ordered ZnSe0.25S0.75 (space group P-43m), tin-on-sulfur substitution, ordered phase of the alloy by DD-RSH-CAM → zero-phonon line (ZPL) for electron capture at q = +1 1.94 eV, reorganization energy for electron capture by the q = +1 defect 0.59 eV, avg. phonon energy (e⁻ capture at q = +1) 21 meV, lower bound on the Huang–Rhys factor S for electron capture in charge state +1 28.1, classical barrier for nonradiative electron capture in the +1 charge state 0.78 eV, emission maximum assuming radiative electron capture by a center of charge +1 1.35 eV
α-cristobalite SiO2(101) with 4.9 single silanols per nm², band of the Hf-O stretch of O bonded to Hf and Mg (mixed with the Mg-O stretch of O bonded to Hf and Mg; one mode per cell) at the reacting site after the step Mg-O-H* + HfCl4 → Mg-O-HfCl3* + HCl (earlier: MgCp2 binds at O-H and loses Cp as CpH, then H2O replaces the grafted group's Cp with OH, releasing CpH), 1.6 nm² cell by rev-vdW-DF2 (remark: the product may have lower forms) → average interatomic distance in the bonds that stretch 1.836 Å
Langmuir–Hinshelwood step cyclo[CCCHCH(O)CHCH](a) + O(a) → cyclo[CCCHCCH(O)CH](a) + OH(a) over Ir(100) by RPBE//rev-vdW-DF2 → ΔE‡ from the separately adsorbed reactants 1.66 eV
clean GaN(11-20), reaction AsH3(g) → AsH2* + H* (dissociative adsorption; AsH2 goes to the Ga atom and H to the N atom) at two bonded surface atoms (bare Ga and bare N), 1.14 nm² cell by r2SCAN+rVV10 (remark: charges from the smooth valence density) → total Bader charge of the atoms that came from the gas, at the transition state -0.03 e, summed Bader charge of the atoms from the gas phase in the adsorbed-product state 0.17 e
Ge(110) terminated with one H per outermost Ge atom, etch step (*Ge)(*GeH)GeI2 + I(g) → (*Ge)GeI3 + *GeH• (I• breaking the Ge-Ge chain bond; once the site has reacted with 1 HI), A = 1.36 nm² per surface cell by rev-vdW-DF2//r2SCAN+rVV10 (remark: not checked against measurements; other bonds change too; without the halogen atom's spin-orbit coupling) → ΔE_rxn (separated reactants → product) -1.91 eV
AlH3(N(CH3)3) on the Al/Ru-terminated RuAl(110) surface by optB88-vdW//rev-vdW-DF2 (remark: the same calculation in rev-vdW-DF2 missed its lab check on binding energies) → G_ads (harmonic), 10 Pa, 200 °C -2.29 eV, G_ads (harmonic), 10 Pa, 300 °C -2.03 eV, G_ads (harmonic), 10 Pa, 400 °C -1.77 eV
SiHCl3 on Co/Si-terminated CoSi(100) with preadsorbed acac (2.6 nm⁻²), 1.56 nm² cell, acac: acetylacetonate by rev-vdW-DF2 → maximum Cl-Si bond length within the adsorbate 2.06 Å, adsorbate Si–H bond length 1.47 Å
reaction SiH2I2* → SiH2I* + I* on Si-terminated Mo3Si(110) precovered with 3.0 CO per nm², lateral cell area: 1.35 nm² by RPBE//rev-vdW-DF2 (remark: an adsorbed state may be short-lived) → activation barrier for the back reaction starting from separately adsorbed products 0.53 eV
amorphous InZnO_x (In/Zn = 1/1), O atom (bonded to 3 In and 1 Zn; 2.00 Å from the defect) at an O vacancy (charge +2; the missing O was bonded to 3 In and 1 Zn; nearest metals Zn at 1.8 Å, In at 2.5 Å, In at 2.7 Å, In at 2.7 Å and Zn at 3.0 Å) by DFT (r2SCAN) (remark: not checked against measurements; a learned potential made the glass; includes a lasting rearrangement of the glass; without the cell's charged background, about 0.2 eV higher per unit of positive charge; with the core hole its sign may differ) → initial-state O 1s core-level binding energy shift relative to the O average in the defect-free film 0.10 eV, initial-state O 1s core-level shift (CLS) from the same atom's binding energy in the pristine structure 0.31 eV
polar Pca2₁ phase of HfO2 with 6.25 cat.% La and 6.25 cat.% P, zero stress, one Hf28La2P2O64 special quasirandom structure (SQS) by DFT (r2SCAN) → direction-averaged clamped-strain static permittivity 29.7, long-axis (a) static dielectric constant, strain-clamped 22.1, static dielectric constant along b at fixed strain 28.8, static dielectric constant parallel to the polarization axis c at constant strain 38.1
hydrogenated amorphous carbon with 36 atomic percent hydrogen (simulated as C96H54), reaction C=C + HCl → C(Cl)-CH of one molecule with one C=C bond, at one 1.34 Å bond picked for a low transition state, with the attacked C bonded to 3 C, and the double bond's other C to 1 H and 2 C at angles of 110° and 126° to the bond by r2SCAN+rVV10 (remark: this method missed its lab check on reaction energies; the glass is a bond-switching model) → reaction Gibbs energy at 25 °C and 1 bar partial pressure of each gas 0.04 eV, reaction Gibbs energy at 400 °C and 1 bar partial pressure of each gas 0.67 eV, reaction Gibbs energy at 900 °C and 1 bar partial pressure of each gas 1.49 eV
hydroxyl-terminated beta-Ga2O3 (010) surface carrying 5.8 OH/nm² at terminal sites and 5.8 OH/nm² at bridging sites, C atom (in C4H10GaO; bonded to 3 H and C; one of 2 alike) of the adsorbed product of the step O-GaEt2* + N2O → O-GaEt(OEt)* + N2 (earlier: GaEt3 binds at O-H and loses Et as C2H6), adsorption density 0.73 nm⁻² by PBEsol ΔSCF on r2SCAN+rVV10 geometries (remark: its lab check passed, but had no case like this; the product may have lower forms) → binding energy E_b of the carbon 1s level with respect to the vacuum level of the surface without adsorbates (calibrated to one measured line) 290.01 eV
cubic BAs (space group F-43m), interstitial Ta, in the lowest form on its migration path by DFT (PBEsol) (remark: a rival form or path lies close; not checked against measurements) → relaxation volume ΔV_rel of the 0 charge state 21.9 Å3
H3PO4 attack on a WO2(OH)-OWO2OH cluster representing WO3 with W–O bond rupture in aqueous medium, 2 additional explicit H₂O, etchant at 1 mol L⁻¹, path starting with binding of the new group at the metal center by r2SCAN-D4/SMD//B3LYP-D4 (remark: this method missed its lab check; the metal has fewer neighbors than in many solids, so may react far more easily than its film; the metal may hold too few waters; ωB97M-V's barriers on metals are below measured ones; forms with a further bridge, which can be much lower, were left out) → activation free energy at 25 °C (largest rise from the reactants or any earlier minimum, on or off the pathway) 32.5 kJ/mol, decadic logarithm of the Eyring–Polanyi rate per bond in s⁻¹ at 25 °C with etchant at 1 mol dm⁻³ 7.1
Si vacancy with added H near the interface of pseudomorphic Si0.5Ge0.5 on Si(001), 3.4 Å from interface 1 on the Si side by hybrid DFT (HSE06) (remark: one site in one model; this method missed its lab check) → thermodynamic charge-state transition energy (0/-1) from the valence band top of Si0.5Ge0.5 0.26 eV
rock-salt MgO, scandium-on-magnesium substitution paired with a boron-on-magnesium substitution, charge +1, spin 1/2, about Cs symmetry, nucleus: O with 1 B at 1.53 Å and 5 Mg at 2.09 to 2.40 Å, 1.53 Å from the atom with the most spin, mean of 2 alike by PBEsol on HSE06 geometries → a_iso(¹⁷O) -67.6 MHz, anisotropic part b of the ¹⁷O hyperfine interaction (A∥ = a_iso + 2b) -4.77 MHz, ¹⁷O quadrupole coupling constant -4.21 MHz, local spin population from Voronoi analysis 0.039 electrons